{"formula": "MoTc2", "sg": "P-3m1", "xc": "r²SCAN+rVV10", "magnetic moment [μB/atom]": 0.00}